Calculated properties

We ran anisotropic Eliashberg theory in PBEsol on Sn2Tc in I4/m and found that its superconducting temperature by anisotropic Eliashberg theory is 0.1 K.
We ran anisotropic Eliashberg theory in PBEsol on Ba2Pd in P-3m1 and found that its superconducting temperature by anisotropic Eliashberg theory is 0.0 K.
We ran anisotropic Eliashberg theory in PBEsol on InPb in R-3m and found that its superconducting temperature by anisotropic Eliashberg theory is 4.3 K. In experiments on InPb (phase not stated), the superconducting temperature is 6.65 K.
We ran anisotropic Eliashberg theory in PBEsol on GePbPdPt4 in P4/mmm and found that its superconducting temperature by anisotropic Eliashberg theory is 0.0 K.
When LuCu in Pm-3m is calculated with anisotropic Eliashberg theory in PBEsol, the superconducting temperature by anisotropic Eliashberg theory is 0.0 K.
When AuRa3 in Immm is calculated with anisotropic Eliashberg theory in PBEsol, the superconducting temperature by anisotropic Eliashberg theory is 0.0 K.
When AuTaTi2 in P4/mmm is calculated with anisotropic Eliashberg theory in PBEsol, the superconducting temperature by anisotropic Eliashberg theory is 1.8 K.
When Rh3InPbSe2 in R-3m is calculated with anisotropic Eliashberg theory in PBEsol, the superconducting temperature by anisotropic Eliashberg theory is 0.0 K.